DFT results

With r2SCAN meta-GGA, we obtain for Cu4Sc3 (I4/mmm) a n(Sc 3d) per atom summed over filled states of 2.0, a Sc 3d-band center vs. EF (occupied states) of -1.63 eV, a n(Cu 3d) per atom summed over filled states of 9.7 and a Cu 3d-band center vs. EF (occupied states) of -3.22 eV.

With r2SCAN meta-GGA, we obtain for HfTiO4 (Cmmm) a n(Hf 5d) per atom summed over filled states of 1.6, a centre of gravity of the occupied Hf 5d states with respect to the top of the valence band of -3.62 eV, a n(Ti 3d) per atom summed over filled states of 1.9, a centre of gravity of the occupied Ti 3d states with respect to the top of the valence band of -3.50 eV, a n(O 2p) per atom summed over filled states of 4.9 and a centre of gravity of the occupied O 2p states with respect to the top of the valence band of -2.61 eV.

With r2SCAN meta-GGA, we obtain for Ba2In4Pd3Pt (P-4m2) a n(In 5s) per atom summed over filled states of 1.4, an In 5s-band center vs. EF (occupied states) of -5.51 eV, a n(In 5p) per atom summed over filled states of 2.1 and an In 5p-band center vs. EF (occupied states) of -2.52 eV.

Calculations on MgPd4Te (Amm2) with r2SCAN meta-GGA yield a n(Pd 4d) per atom summed over filled states of 9.5, a Pd 4d-band center vs. EF (occupied states) of -2.79 eV, a n(Te 5s) per atom summed over filled states of 1.8, a Te 5s-band center vs. EF (occupied states) of -12.62 eV, a n(Te 5p) per atom summed over filled states of 4.1 and a Te 5p-band center vs. EF (occupied states) of -5.21 eV.

Calculations on Rb3S8U3Zr (R-3m) with r2SCAN+rVV10 yield a n(S 3p) per atom summed over filled states of 4.7 and a S 3p-band center vs. EF (occupied states) of -3.96 eV.

Calculations on AlFeGa4 (I4/mcm) with r2SCAN meta-GGA yield a n(Al 3p) per atom summed over filled states of 2.0 and an Al 3p-band center vs. EF (occupied states) of -4.43 eV.

Calculations on Au2GeMg4 (R-3m) with r2SCAN meta-GGA yield a n(Au 5d) per atom summed over filled states of 9.8, an Au 5d-band center vs. EF (occupied states) of -5.19 eV, a n(Ge 4s) per atom summed over filled states of 1.8, a Ge 4s-band center vs. EF (occupied states) of -8.48 eV, a n(Ge 4p) per atom summed over filled states of 4.0 and a Ge 4p-band center vs. EF (occupied states) of -2.99 eV.

With r2SCAN meta-GGA, we obtain for KV2AsO8 (C2/m) a n(As 4p) per atom summed over filled states of 1.1, a centre of gravity of the occupied As 4p states with respect to the top of the valence band of -5.80 eV, a n(O 2p) per atom summed over filled states of 4.8 and a centre of gravity of the occupied O 2p states with respect to the top of the valence band of -2.30 eV.

With r2SCAN meta-GGA, we obtain for PdS5Y7 (Cmcm) a n(Y 4d) per atom summed over filled states of 2.1, a n(Pd 4d) per atom summed over filled states of 9.2, a Pd 4d-band center vs. EF (occupied states) of -3.30 eV, a n(S 3p) per atom summed over filled states of 4.6 and a S 3p-band center vs. EF (occupied states) of -5.44 eV.

With r2SCAN+U, we obtain for BaF5Ni (Immm) a n(Ba 5p) per atom summed over filled states of 6.0, a centre of gravity of the occupied Ba 5p states with respect to the top of the valence band of -8.95 eV, a n(Ni 3d) per atom summed over filled states of 7.9, a centre of gravity of the occupied Ni 3d states with respect to the top of the valence band of -2.67 eV, a n(F 2p) per atom summed over filled states of 5.7 and a centre of gravity of the occupied F 2p states with respect to the top of the valence band of -1.99 eV.

With r2SCAN+U, we obtain for Na2LiCrCl6 (R3) a n(Cr 3d) per atom summed over filled states of 4.4, a centre of gravity of the occupied Cr 3d states with respect to the top of the valence band of -1.91 eV, a n(Cl 3p) per atom summed over filled states of 5.6 and a centre of gravity of the occupied Cl 3p states with respect to the top of the valence band of -1.50 eV.

With r2SCAN meta-GGA, we obtain for AuOScY2 (P4/mmm) a n(O 2p) per atom summed over filled states of 4.9 and an O 2p-band center vs. EF (occupied states) of -6.76 eV.

With r2SCAN+rVV10, we obtain for Ba8BrSb5 (I-4) a n(Ba 5p) per atom summed over filled states of 6.0, a centre of gravity of the occupied Ba 5p states with respect to the top of the valence band of -13.53 eV, a n(Sb 5s) per atom summed over filled states of 1.8, a centre of gravity of the occupied Sb 5s states with respect to the top of the valence band of -7.72 eV, a n(Sb 5p) per atom summed over filled states of 5.0 and a centre of gravity of the occupied Sb 5p states with respect to the top of the valence band of -0.93 eV.

Calculations on BiIrY (F-43m) with r2SCAN+rVV10 yield a n(Bi 6p) per atom summed over filled states of 3.4 and a Bi 6p-band center vs. EF (occupied states) of -3.03 eV.

Calculations on Ca2GeI6 (P-31m) with r2SCAN+rVV10 yield a n(Ge 4s) per atom summed over filled states of 2.0, a centre of gravity of the occupied Ge 4s states with respect to the top of the valence band of -6.31 eV, a n(Ge 4p) per atom summed over filled states of 1.9, a n(I 5p) per atom summed over filled states of 5.5 and a centre of gravity of the occupied I 5p states with respect to the top of the valence band of -1.72 eV.

Calculations on Ge4PdRh3Y2 (P-4m2) with r2SCAN meta-GGA yield a n(Ge 4s) per atom summed over filled states of 1.3, a Ge 4s-band center vs. EF (occupied states) of -9.37 eV, a n(Ge 4p) per atom summed over filled states of 2.8 and a Ge 4p-band center vs. EF (occupied states) of -3.65 eV.

Calculations on C10H7NO2 (P-1) with r2SCAN+rVV10 yield a n(C 2p) per atom summed over filled states of 2.6, a centre of gravity of the occupied C 2p states with respect to the top of the valence band of -5.00 eV, a n(H 1s) per atom summed over filled states of 0.7, a centre of gravity of the occupied H 1s states with respect to the top of the valence band of -5.86 eV, a n(O 2p) per atom summed over filled states of 4.4 and a centre of gravity of the occupied O 2p states with respect to the top of the valence band of -4.73 eV.

Calculations on Ba12InZn5 (Immm) with r2SCAN meta-GGA yield a n(In 5p) per atom summed over filled states of 3.5 and an In 5p-band center vs. EF (occupied states) of -0.74 eV.

With r2SCAN+U, we obtain for α-Cr2O4Sr a n(Cr 3d) per atom summed over filled states of 4.1, a centre of gravity of the occupied Cr 3d states with respect to the top of the valence band of -2.24 eV, a n(O 2p) per atom summed over filled states of 5.1 and a centre of gravity of the occupied O 2p states with respect to the top of the valence band of -3.43 eV.

With r2SCAN meta-GGA, we obtain for Ta3Mn8Si (P3m1) a n(Ta 5d) per atom summed over filled states of 4.1, a Ta 5d-band center vs. EF (occupied states) of -2.49 eV, a n(Mn 3d) per atom summed over filled states of 5.8, a Mn 3d-band center vs. EF (occupied states) of -2.63 eV, a n(Si 3p) per atom summed over filled states of 3.1 and a Si 3p-band center vs. EF (occupied states) of -4.34 eV.

Calculations on Y5Fe2Zn (I4/mcm) with r2SCAN meta-GGA yield a n(Y 4d) per atom summed over filled states of 2.2, an Y 4d-band center vs. EF (occupied states) of -1.36 eV, a n(Fe 3d) per atom summed over filled states of 6.8, a Fe 3d-band center vs. EF (occupied states) of -2.32 eV, a n(Zn 3d) per atom summed over filled states of 9.9 and a Zn 3d-band center vs. EF (occupied states) of -7.00 eV.

Calculations on LaY4Sc2 (P1) with r2SCAN meta-GGA yield a n(Sc 3d) per atom summed over filled states of 1.7 and a Sc 3d-band center vs. EF (occupied states) of -0.75 eV.

With r2SCAN meta-GGA, we obtain for Ru6Sc5Ti (Immm) a n(Sc 3d) per atom summed over filled states of 1.8, a Sc 3d-band center vs. EF (occupied states) of -1.87 eV, a n(Ti 3d) per atom summed over filled states of 2.7, a Ti 3d-band center vs. EF (occupied states) of -1.97 eV, a n(Ru 4d) per atom summed over filled states of 7.5 and a Ru 4d-band center vs. EF (occupied states) of -1.80 eV.

Calculations on C12H13NO3S (P2_1) with r2SCAN+rVV10 yield a n(N 2p) per atom summed over filled states of 3.9, a centre of gravity of the occupied N 2p states with respect to the top of the valence band of -4.94 eV, a n(S 3p) per atom summed over filled states of 3.9 and a centre of gravity of the occupied S 3p states with respect to the top of the valence band of -2.45 eV.

Calculations on YPt4Ge12 (Im-3) with r2SCAN meta-GGA yield a n(Y 4d) per atom summed over filled states of 1.9, an Y 4d-band center vs. EF (occupied states) of -2.66 eV, a n(Pt 5d) per atom summed over filled states of 8.9, a Pt 5d-band center vs. EF (occupied states) of -3.96 eV, a n(Ge 4s) per atom summed over filled states of 1.5 and a Ge 4s-band center vs. EF (occupied states) of -8.29 eV.

With r2SCAN meta-GGA, we obtain for ScTi2Ni4Ge4 (Immm) a n(Sc 3d) per atom summed over filled states of 2.0, a Sc 3d-band center vs. EF (occupied states) of -2.30 eV, a n(Ti 3d) per atom summed over filled states of 2.9, a Ti 3d-band center vs. EF (occupied states) of -2.13 eV, a n(Ni 3d) per atom summed over filled states of 8.9 and a Ni 3d-band center vs. EF (occupied states) of -2.34 eV.

Calculations on Ba3Cu2O5 (Immm) with r2SCAN meta-GGA yield a n(Ba 5p) per atom summed over filled states of 5.8, a centre of gravity of the occupied Ba 5p states with respect to the top of the valence band of -11.37 eV, a n(Cu 3d) per atom summed over filled states of 9.3, a centre of gravity of the occupied Cu 3d states with respect to the top of the valence band of -2.76 eV, a n(O 2p) per atom summed over filled states of 5.3 and a centre of gravity of the occupied O 2p states with respect to the top of the valence band of -2.30 eV.

With r2SCAN meta-GGA, we obtain for As2BaPd5 (Immm) a n(Ba 5p) per atom summed over filled states of 6.0, a Ba 5p-band center vs. EF (occupied states) of -13.46 eV, a n(Pd 4d) per atom summed over filled states of 9.3, a Pd 4d-band center vs. EF (occupied states) of -2.95 eV, a n(As 4s) per atom summed over filled states of 1.6 and an As 4s-band center vs. EF (occupied states) of -11.84 eV.

Calculations on FeHf2N4Sr (Cmcm) with r2SCAN meta-GGA yield a n(Fe 3d) per atom summed over filled states of 6.3, a Fe 3d-band center vs. EF (occupied states) of -3.90 eV, a n(Hf 5d) per atom summed over filled states of 2.2, a Hf 5d-band center vs. EF (occupied states) of -4.51 eV, a n(N 2p) per atom summed over filled states of 4.3 and a N 2p-band center vs. EF (occupied states) of -4.44 eV.

Calculations on CeCoF6Rb (Imma) with r2SCAN+U yield a n(Co 3d) per atom summed over filled states of 7.1, a centre of gravity of the occupied Co 3d states with respect to the top of the valence band of -3.60 eV, a n(F 2p) per atom summed over filled states of 5.6 and a centre of gravity of the occupied F 2p states with respect to the top of the valence band of -5.21 eV.

Calculations on Ba9In3N2 (P6_3/mmc) with r2SCAN meta-GGA yield a n(N 2p) per atom summed over filled states of 4.7 and a N 2p-band center vs. EF (occupied states) of -2.13 eV.

With r2SCAN meta-GGA, we obtain for HLaLiP (P4/nmm) a n(La 5d) per atom summed over filled states of 1.9, a n(La 4f) per atom summed over filled states of 0.2, a centre of gravity of the occupied La 4f states with respect to the top of the valence band of -1.64 eV, a n(P 3p) per atom summed over filled states of 4.3, a centre of gravity of the occupied P 3p states with respect to the top of the valence band of -1.60 eV and a n(H 1s) per atom summed over filled states of 1.1.